compound & space group & system & theory & remark & result \\
\hline
H2* → 2 H* on Cp-precovered Rh(111) (1.3 Cp/nm²) & - & 1.57 nm² cell & RPBE//rev-vdW-DF2 & the clean surface's cell may differ in width & energy of the transition state less that on the clean surface, both relative to the gas 0.07 eV \\
a-SiO2 terminated by OH at an areal density of 4.1 nm⁻² & - & band of the bend of CH bonded to two C and Hf (mixed with the C-C stretch of CH bonded to two C and Hf; the 2nd highest in wavenumber of 5 such; 2 modes per cell) at the reacting site before the step O-H* + O-Hf(C5H5)(NMe2)2* → (O)2Hf(C5H5)(NMe2)* + HNMe2 (earlier: HfCp(NMe2)3 binds at O-H and loses NMe2 as HNMe2), 1.5 nm² cell & r2SCAN+rVV10 & not checked against measurements; one small patch, and a learned potential made the glass & infrared intensity (per cell, field normal to the surface) 1.5 km/mol \\
zinc-blende Si0.5Ge0.5 & F-43m, cubic & Ar interstitial (Ar_i), an ordered alloy, in the lowest form on its migration path & HSE06 hybrid DFT & not checked against measurements & isotropic principal value of the elastic dipole (positive if it expands the crystal) (charge 0) 13.9 eV \\
GaN (hexagonal, P63mc) with 2.78% Zn occupancy on the Ga site (1.2×10²¹ cm⁻³) & - & periodic array of neutral dopants, at the undoped r2SCAN lattice, no spin-orbit coupling & r2SCAN meta-GGA & not checked against measurements & Fermi level below the valence band edge (undoped host with as many holes in rigid bands) 0.160 eV; density of states at the Fermi level (undoped host with as many holes in rigid bands) 1.2e+22 per eV per cm³ \\